Formula, System, Method, Remark, Shortest adsorbate-surface Mo-Mo bond length [Å], Closest C(ads)–Mo(surf) contact [Å], Closest O(ads)–Mo(surf) contact [Å], Longest intra-adsorbate C-C bond length [Å], Longest carbon-oxygen bond length in the adsorbate [Å], Longest molybdenum-oxygen bond length in the adsorbate [Å]
MoO2(CH3C(O)CC(CH3)O)(acac) adsorbed on Mo(110), acac: acetylacetonate, rev-vdW-DF2, "close to its periodic image, so may depend on the cell's size", 2.46, 2.14, 2.07, 1.52, 1.45, 2.21